## YSc2Te3 [P-3m1]
HSE12s results
electronic density of states near the Fermi level (within about 0.2 eV): 0.578 states/eV per atom

## KHgCl3 [Pm-3m]
DFT-PBEsol results
polycrystalline Poisson's ratio ν (Hill average): 0.372
longitudinal sound speed in the polycrystalline material: 3.421 km s⁻¹
speed of sound (shear waves, polycrystal): 1.543 km s⁻¹
Debye temperature from elastic wave velocities: 169.6 K

## GdY3Cu2O8 [Amm2], -1% uniaxial strain along [010]
DFT (r2SCAN) results
mean atomic volume: 12.3 Å³ per atom

## Hf2NbSe3Te3 [P3m1], +2% biaxial strain in the (0001) plane
r²SCAN+rVV10 results
calculated band gap: 0.00 eV